Computed values

PBEsol run on CaIn2Si2 (space group P2), As substituting for Si (5-fold site), 1 in 12 finished: lattice constant a = 4.430 Å, lattice constant b = 7.101 Å, lattice constant c = 4.353 Å, mean distance from the doped site to its 5 nearest neighbours = 2.781 Å, change in volume per atom = 0.967 %
HSE06@PBE run on In₂AlAsSb₂ (space group #44), (010)-oriented surface, d_slab = 19.8 Å finished: calculated smallest direct gap = 0.826 eV
PBE+D3(BJ) run on Janus PtSSe (space group #156) (remark: doubtful) finished: density of states within about 0.2 eV of the Fermi level = 0.150 states/eV per atom
PET-OMat-S (machine-learned potential) run on Sn₂GeSi₉ (space group #8) finished: longitudinal speed of sound in a polycrystal = 6.269 km/s, transverse speed of sound in a polycrystal = 3.693 km/s, elastic Debye temperature = 428.9 K
PBEsol run on NiPdSi2 (space group Pmn21) finished: lattice constant a = 3.388 Å, lattice constant b = 5.370 Å, lattice constant c = 5.828 Å, density = 6.932 g/cm³, mean distance to the nearest neighbour = 2.333 Å, shortest distance between two atoms = 2.332 Å
PBEsol run on BaNCSCl (space group P21/m), (010) surface, 4.6 Å film finished: calculated smallest direct gap = 4.141 eV
PW91 run on Ta2O5 (space group Cmmm), (100) surface, 5.8 Å film finished: electron affinity = 4.13 eV; vs observed: Ta2O5 (phase not stated): electron affinity 3.3 eV
PBEsol run on KRbWCl₆ (space group #216) finished: calculated band gap = 0.00 eV
optB88-vdW run on LaPt3Ga2 (space group P6/mmm) finished: density of states within about 0.4 eV of the Fermi level = 0.437 states/eV per atom
AM05 run on Sn2Si3Ge5 (space group Imm2) finished: formation energy = 0.06 eV/atom
PBE run on NaMnP (space group P4/nmm) finished: volume = 16.6 Å³/atom
PET-OMat-S (machine-learned potential) run on GaAl₄PAs₄ (space group #160), neutral As vacancy defect (site 3 of 4), 40-atom supercell, referenced to the pure elements finished: formation energy = 3.61 eV
HSE06@PBE run on InTe (space group R3m), sheet, 3 layers (remark: doubtful) finished: electron affinity = 3.87 eV
PBE run on Ba₂CuHgS₄ (space group #123), neutral Cu vacancy defect, supercell of 32 atoms (remark: doubtful) finished: density of states within about 0.4 eV of the Fermi level = 0.185 states/eV per atom
PBE run on Hf₃Zr₂N₅ (space group #166), neutral N vacancy defect (site 2 of 3), supercell of 30 atoms finished: mean outward shift of the defect site's first shell of neighbours = 0.050 Å, largest shift of a host atom = 0.062 Å
r²SCAN run on Ti₂NbN₃ (space group #2), neutral N vacancy defect (site 3 of 4), 24-atom supercell, referenced to the pure elements (remark: doubtful: it includes the strain energy of another functional's geometry) finished: formation energy = 2.43 eV